In$_4$AsSb$_3$ (space group Amm2, #38)
functional: LAK
remark: doubtful: it includes the strain energy of another functional's geometry
enthalpy of formation: -0.33 eV per atom

Y$_3$ScHf$_4$Ag$_4$ (space group Cm, #8)
functional: PET-MAD-S 1.6 (machine-learned potential)
B$_0$: 71 GPa

SrAuCuGe$_2$ (space group I$\bar{4}$m2, #119), +1.5% biaxial strain in the (001) plane
functional: HSE12
cell volume per atom: 20.4 Å³/atom

Hf$_2$Ru$_3$Sn (space group P$\bar{3}$m1, #164)
functional: DFT-HSE06
calculated lowest direct band-gap energy E$_{dir}$: 0.976 eV
direction-averaged hole mass m$_h$ (harmonic mean): 0.234 m0